Nb5Si3B [#193] (r2SCAN structure) was studied in LAK, where its areal ballistic conductance for transport normal to the (0001) plane equals 0.504 ×10¹⁵ S/m², its areal ballistic conductance for transport normal to the (10-10) plane equals 0.428 ×10¹⁵ S/m², its areal ballistic conductance for transport normal to the (11-20) plane equals 0.431 ×10¹⁵ S/m² and its areal ballistic conductance for transport normal to the (10-11) plane equals 0.474 ×10¹⁵ S/m².
Lu3Ir [Pnma] (r2SCAN structure, axes c < a < b) was studied in HSE06, where its areal ballistic conductance for transport normal to the (111) plane equals 0.263 ×10¹⁵ S/m².